r²SCAN+rVV10 run on CoTe in P4/nmm, Au substituting for Co, 1 in 16 finished: D(E) averaged from about 0.4 eV below to about 0.4 eV above EF = 0.837 states/eV per atom
RS-DDH run on hexagonal potassium zinc phosphide (KZnP) in P63/mmc, #194, selenium atom occupying a phosphorus lattice site, sublattice concentration 1/8 (remark: doubtful) finished: total spin moment per cell = 0.500 Bohr magnetons, max. atomic spin moment ms = 0.020 Bohr magnetons
HSE06 run on tetragonal Zr8CN7 in P4/mmm, #123, neutral nitrogen vacancy (site 3 of 4), 32 atoms per supercell, pure elements as reference (remark: doubtful: it includes the strain energy of another functional's geometry) finished: defect formation enthalpy ΔHf = 3.44 eV
r²SCAN+D3(BJ)-ATM run on rhombohedral Zr2Nb2CN3 in R3m, #160, (11-20) slab, 6.4 Å thick finished: D(E) averaged from about 0.2 eV below to about 0.2 eV above EF = 0.418 states/eV per atom
HSE06 run on monoclinic tungsten molybdenum carbide (W4Mo2C3) in Cm, #8 (remark: doubtful: it includes the strain energy of another functional's geometry) finished: formation energy from the elements = -0.06 eV/atom
PBEsol run on Cs2AlH3F2 in Amm2 finished: V/N = 19.8 Å3/atom
LAK run on orthorhombic intermetallic Ti3In in Cmcm, #63 finished: D(E) averaged from about 0.4 eV below to about 0.4 eV above EF = 1.053 states/eV per atom
r²SCAN+rVV10 run on CsCl-type cobalt monosilicide in Pm-3m, #221, aluminum atom occupying a cobalt lattice site, sublattice concentration 1/16 finished: D(E) averaged from about 0.4 eV below to about 0.4 eV above EF = 0.530 states/eV per atom, near-EF spin polarization = -55.37 %, total spin moment per cell = 10.94 Bohr magnetons, max. atomic spin moment ms = 0.967 Bohr magnetons